Calculated properties

Task: estimate the r²SCAN with spin–orbit coupling result for conduction electrons in Ga₄BiAs₃ (space group #38) (remark: The undoped crystal's own electrons and holes change the coefficient by 10 μV/K or more up to 10¹⁹ per cm³ at 300 K, up to 10¹⁹ at 600 K and up to 10²⁰ at 900 K, and the second set's often at heavier doping and lower temperature too. Those values hang on the overlap, and on giving electrons and holes the same relaxation time. r2SCAN can close a real gap. HSE06 gives these bands a gap of 0.04 eV).
Answer: thermopower S with 1e+18 carriers/cm³ at 900 K -48 μV K⁻¹, thermopower S with 1e+19 carriers/cm³ at 900 K -63 μV K⁻¹ and thermopower S with 1e+20 carriers/cm³ at 900 K -138 μV K⁻¹

Q: What does HSE06 with spin–orbit coupling give for positive charge carriers (holes) in KBiS₂ (space group #166)?
A: The thermopower S with 1e+18 carriers/cm³ at 900 K is 852 μV K⁻¹, the thermopower S with 1e+19 carriers/cm³ at 900 K is 658 μV K⁻¹, the thermopower S with 1e+20 carriers/cm³ at 900 K is 460 μV K⁻¹ and the thermopower S with 1e+21 carriers/cm³ at 900 K is 259 μV K⁻¹.

Task: estimate the r²SCAN with spin–orbit coupling result for positive charge carriers (holes) in MoCoB (space group #62) (remark: The undoped crystal's own electrons and holes change the coefficient by 10 μV/K or more up to 10²¹ per cm³ at 300 K, up to 10²¹ at 600 K and up to 10²¹ at 900 K, and the second set's often at heavier doping and lower temperature too. Those values hang on the overlap, and on giving electrons and holes the same relaxation time. r2SCAN can close a real gap. HSE06 gives these bands no gap).
Answer: thermopower S with 1e+18 carriers/cm³ at 900 K 4 μV K⁻¹, thermopower S with 1e+19 carriers/cm³ at 900 K 4 μV K⁻¹, thermopower S with 1e+20 carriers/cm³ at 900 K 5 μV K⁻¹ and thermopower S with 1e+21 carriers/cm³ at 900 K 15 μV K⁻¹

Task: estimate the r²SCAN with spin–orbit coupling result for conduction electrons in fluorite-type BaCl₂.
Answer: thermopower S with 1e+18 carriers/cm³ at 900 K -740 μV K⁻¹, thermopower S with 1e+19 carriers/cm³ at 900 K -542 μV K⁻¹, thermopower S with 1e+20 carriers/cm³ at 900 K -345 μV K⁻¹ and thermopower S with 1e+21 carriers/cm³ at 900 K -164 μV K⁻¹